First-principles data

When a V_O defect in the vicinity of the interface between HfO₂/SiO₂ and Si₀.₇₅Ge₀.₂₅(001) coherently strained to Si (2.6 Å into the amorphous SiO2 from interface 1, the upper (001) face of Si0.75Ge0.25 against SiO2, total charge 0, reaction: among the atoms of Si-Si + HF, a step that breaks F-H and forms Hf-O, O-Hf, Si-H and Si-F) is calculated with RPBE (remark: one path at one site in one model; a more direct path may be much lower; not checked against measurements), the relative energy of the transition state (zero: separated neutral site and HF gas molecule) is 1.58 eV.

When a near-interface O vacancy in the nitrided SiO₂/4H-SiC system on the polar (0001) and (000-1) faces (2.3 Å into the amorphous SiO2 from interface 1, the Si face, (0001), of 4H-SiC against nitrided SiO2, total charge 0, reaction: among the atoms of Si-Si + HF, a step that breaks Si-Si and F-H and forms Si-H, Si-H and Si-F) is calculated with r2SCAN+rVV10 (remark: one path at one site in one model; a more direct path may be much lower; not checked against measurements), the relative energy of the transition state (zero: separated neutral site and HF gas molecule) is 1.44 eV.